Computed values

We ran r2SCAN+rVV10 on Fe2PCl (space group P4mm) (remark: doubtful) and found that its volume is 16.1 Å³/atom.

When a sheet of CuSnO<sub>2</sub> (space group P4mm, #99) (2 layers thick) is calculated with DFT (LDA) (remark: doubtful), the density of electronic states g(E) within roughly 0.2 eV on either side of the Fermi level is 0.398 states/eV per atom.

When GdY<sub>2</sub>Fe<sub>9</sub> (space group R3m, #160) is calculated with SevenNet-l3i5 (machine-learned potential), the VRH shear modulus G is 29.65 GPa, the aggregate Young's modulus Y (VRH) is 80.95 GPa, the largest normal-mode wavenumber at the simulation cell's Brillouin-zone center is 286.4 1/cm, the Poisson's ratio (Voigt–Reuss–Hill average) is 0.365, the longitudinal acoustic velocity (polycrystalline average) is 4.306 km/s and the polycrystalline transverse sound velocity is 1.986 km/s.

When Th<sub>4</sub>AsP<sub>3</sub>Te<sub>4</sub> (space group I-42m, #121) is calculated with r2SCAN+SOC (remark: doubtful), the density of electronic states g(E) within roughly 0.4 eV on either side of the Fermi level is 0.235 states/eV per atom.

We ran HSE06@PBE on a sheet of Bi<sub>2</sub>Te<sub>3</sub> (dibismuth tritelluride) (space group R-3m, #166) (3 layers thick) and found that its ionisation energy is 5.03 eV. When Bi2Te3 (R-3m) is measured, the ionisation energy is 5.3 eV (photoemission threshold).

We ran DFT-HSE06 on the zinc-blende titanium(IV) carbide (110) surface (space group F-43m, #216) (8.3 Å slab) (remark: doubtful: the step to a band edge, which was taken from another method's bands, may not hold here) and found that its electron affinity χ is 3.07 eV.

We ran DFT-PBEsol on the (100) surface of Be3Ni (space group I4/mmm) (4.7 Å film) and found that its density of electronic states g(E) within roughly 0.2 eV on either side of the Fermi level is 0.388 states/eV per atom.

When sulfur substituting for nitrogen in zinc-blende gallium mononitride (space group F-43m, #216) (1/16 substitution) is calculated with DFT-PBEsol, the unit-cell parameter a is 4.563 Å, the avg. dopant–NN distance (4 neighbors) is 2.293 Å and the per-atom volume change ΔV/V<sub>0</sub> is 4.516 %.